When a (110)-oriented V9Mo2 surface (C2/m) (11.9 Å film) is calculated with DFT (r2SCAN), the surface formation energy is 2.97 J/m2.
When a (10-10)-oriented BaPt3 surface (R-3m) (3.9 Å film) is calculated with PET-OMat-S (machine-learned potential), the surface formation energy is 1.07 J/m2.
We ran DFT (PBEsol) on a (010)-oriented MgY3Ir2RhZn2 surface (Amm2) (6.2 Å film) and found that its surface formation energy is 1.64 J/m2.
When a (010)-oriented HgZn3SSe3 surface (Cm) (10.0 Å film) is calculated with Stillinger-Weber (force field), the surface formation energy is 0.86 J/m2.
We ran DFT (PBEsol) on a (001)-oriented ordered Sr0.8Ca0.2O surface (I4/m) (7.6 Å film) and found that its surface formation energy is 0.59 J/m2.
We ran r2SCAN+rVV10 on a (101)-oriented BaCaPb surface (P4/nmm) (4.4 Å film) and found that its surface formation energy is 0.60 J/m2.
We ran AM05 on a (100)-oriented V7Ge surface (I4/mmm) (10.5 Å film) (remark: doubtful: it includes the strain energy of another functional's geometry) and found that its surface formation energy is 2.69 J/m2.
When a (001)-oriented Y6CoBr10 surface (P-1) (8.4 Å film) is calculated with HISS (remark: doubtful: it includes the strain energy of another functional's geometry), the surface formation energy is 0.09 J/m2.
We ran hybrid DFT (HSE06) on a (0001)-oriented FeCo3Ni3 surface (P6_3/m) (10.0 Å film) (remark: doubtful: it includes the strain energy of another functional's geometry) and found that its surface formation energy is 1.66 J/m2.
We ran WC on a (001)-oriented Pb3SeTe2 surface (Immm) (20.1 Å film) (remark: doubtful: it includes the strain energy of another functional's geometry) and found that its surface formation energy is 0.40 J/m2.
When a (100)-oriented Rb2PdSSe surface (Cmc2_1) (3.7 Å film) is calculated with PET-MAD-S 1.6 (machine-learned potential), the surface formation energy is 0.51 J/m2.
We ran PET-OMAD-S (machine-learned potential) on a (001)-oriented Ir2In5 surface (C2/c) (7.6 Å film) and found that its surface formation energy is 0.95 J/m2.